AsPO5 (space group C2/c, No. 15) was studied in DFT-r2SCAN (remark: without LO-TO splitting), where its ω_max(Γ) equals 1116 1/cm. CrCu2Te4 (space group I-42m, No. 121) was studied in r2SCAN+rVV10 (remark: without LO-TO splitting), where its ω_max(Γ) equals 282 1/cm. Within DFT-r2SCAN, In2Ge2O7 (space group Fd-3m, No. 227) (remark: without LO-TO splitting) is found to have an ω_max(Γ) of 818 1/cm. Within DFT-r2SCAN, AgGeF5 (space group C2/c, No. 15) (remark: without LO-TO splitting) is found to have an ω_max(Γ) of 645 1/cm.